At the hybrid DFT (HSE06) level, an Al atom (bonded to 1 H at 1.73 Å and 4 N at 1.93 to 1.99 Å; bonded to the added H; 4.2 Å into the Al0.25Ga0.75N from the interface at the N face (000-1) of Al0.25Ga0.75N) at interstitial H (charge -1; 4.8 Å into the Al0.25Ga0.75N from the interface at the N face (000-1) of Al0.25Ga0.75N) in a stack of Al2O3 film on the Al0.25Ga0.75N(0001) substrate (remark: one small model of the interface; the glass has partly ordered) shows an IAO partial charge on Al in the ground state of 1.01 e. According to r2SCAN on HSE06 geometries, B on a lattice site paired with Te on a lattice site (BSi–TeSi) in silicon (Si) (charge 0, spin 1/2, about Cs symmetry, nucleus: Si with 3 Si at 2.34 Å and 1 Te at 2.64 Å, 4.21 Å from the atom with the most spin) (remark: the cell is far too small for this state; sensitive to the k-mesh; the isotropic part lacks core polarization) has an isotropic hyperfine interaction with the ²⁹Si nucleus of -10.9 MHz and a silicon-29 dipolar hyperfine coupling constant (A∥ − A_iso)/2 of -7.44 MHz. According to r2SCAN-D4//ωB97X-D3(BJ), the gas-phase dissociation Zr(NMe2)3(OSiH3) → Zr(NMe2)2(OSiH3) + NMe2 (remark: not checked against measurements) has a BDE(0 K) of 3.54 eV. According to HSE06-D3(BJ)//r2SCAN+rVV10, the reaction Ge* + Hacac(g) → Ge(acac)* + H* (on O) at a top Ge atom (originally bonded to 5 O) on adsorbate-free rutile-type GeO2(110) (surface area of 1.43 nm² per cell) (remark: not checked against measurements; sensitive to the slab's thickness) has a reaction energy of the ligand's uptake of -2.59 eV. At the HSE06 on r2SCAN geometries level, an O atom (bonded to 2 In and 1 Zn; 3.99 Å from the defect) at interstitial H (charge -1; as H on metal; nearest metals Zn at 1.6 Å, Zn at 2.4 Å, Zn at 2.4 Å, Zn at 2.7 Å and Zn at 3.2 Å) in amorphous In-Zn oxide (In:Zn = 1:3) (remark: such values missed their lab check; a learned potential made the glass; usually not the lowest form at this charge; includes a lasting rearrangement of the glass) shows a ¹⁷O quadrupole coupling C_Q (eQV_zz/h) of 5.06 MHz. At the r2SCAN on r2SCAN+rVV10 geometries level, the reaction Ga-O + NH3 → Ga-NH2 + H-O of one molecule with one Ga-O bond in amorphous Ga2O3 (at one 1.78 Å bond picked for a low transition state, with the attacked Ga bonded to 4 O, and the leaving O to 2 Ga at an angle of 140° to the bond) (remark: barely checked against measurements; a learned potential made the glass; other bonds change too; probably about 0.2 eV too low, to judge by coupled cluster on molecules; the search is unsure in glasses with a metal; the attacked bond doesn't fully break) shows an energy of the transition state with respect to the separated reactants (free molecule and glass) of 0.55 eV and a ΔE‡ relative to the molecule's lowest minimum beside the bond of 0.43 eV. According to DFT (r2SCAN), Ta substituting for Ti at the coincidence interface of C54 TiSi2(001) with Si-terminated 3C-SiC(111) (one solute atom per 0.59 nm², matched at 3:7 surface cells, rotated by 10.7°, SiC strained by 1.6% and 1%, with a the shortest axis and c the longest) (remark: not checked against measurements; an idealized interface, with no sites tried inside the SiC) has an energy change on moving the solute from a substitutional site in bulk TiSi2 to the most stable segregation site of 0.15 eV. At the G0W0@r2SCAN + r2SCAN relaxation energies level, Zr-site Cu (CuZr) in HZO (HfZrO4) (space group Cmmm) (remark: less sure for a partly filled d or f shell; the host's gap may be too narrow; a doubtful quasiparticle; not converged with the cell's size; not checked against measurements) shows a (3-/2-) defect level above the top of the valence band of 4.95 eV. At the LAK on r2SCAN geometries level, a Ga atom (bonded to 5 O; 3.91 Å from the defect) at an O vacancy (charge +2; the missing O was bonded to 3 In and 1 Ga; nearest metals In at 2.3 Å, In at 2.3 Å, Ga at 2.5 Å, In at 2.9 Å and Ga at 3.6 Å) in amorphous In-Ga mixed oxide with a molar In-to-Ga ratio of 1:2 (remark: such values missed their lab check; a learned potential made the glass; includes a lasting rearrangement of the glass) shows a NQCC C_Q for Ga-71 of -21.5 MHz. At the transition-state theory with Eckart tunneling on PW6B95-D3(BJ)//ωB97X-D3(BJ) level, the gas-phase ligand exchange WH2Cp2 + AlI3 → WHCp2I + AlHI2 (remark: not checked against measurements; the pair may be trapped as a complex) shows a log₁₀ of the second-order rate constant (cm³ molecule⁻¹ s⁻¹) in the infinite-pressure limit at 100 °C of -18.7, a log₁₀ of the second-order rate constant (cm³ molecule⁻¹ s⁻¹) in the infinite-pressure limit at 200 °C of -18.2, a log₁₀ of the second-order rate constant (cm³ molecule⁻¹ s⁻¹) in the infinite-pressure limit at 300 °C of -17.9 and a log₁₀ of the second-order rate constant (cm³ molecule⁻¹ s⁻¹) in the infinite-pressure limit at 400 °C of -17.6. According to rev-vdW-DF2, the band of the Si-O stretch of OH bonded to Si (mixed with the motion of the slab's own bonds; Si-O stretch of O bonded to Mo and Si; the lower in wavenumber of 2 such; 5 modes per cell) at the reacting site after the step O-H* + O-MoCl4* → (O)2MoCl3* + HCl (earlier: MoCl5 binds at O-H and loses Cl as HCl) on OH-terminated amorphous SiO2 (4.1 OH nm⁻²) (in-plane cell area of 1.5 nm²) (remark: not checked against measurements; one small patch, and a learned potential made the glass; another conformer than in r2SCAN+rVV10; the product may have lower forms) has an out-of-plane IR intensity per cell of 44 km/mol. At the G0W0@ωB97X-D3(BJ)//ωB97X-D3(BJ) level, gaseous CClBr3 (name: tribromochloromethane) shows a binding energy of occupied level 1 counted down from the HOMO, degenerate levels counted once of 10.5 eV, a binding energy of occupied level 2 counted down from the HOMO, degenerate levels counted once of 10.8 eV, a binding energy of occupied level 3 counted down from the HOMO, degenerate levels counted once of 11.6 eV, a binding energy of occupied level 4 counted down from the HOMO, degenerate levels counted once of 12.6 eV, a binding energy of occupied level 5 counted down from the HOMO, degenerate levels counted once of 15.6 eV and a binding energy of occupied level 6 counted down from the HOMO, degenerate levels counted once of 16.0 eV.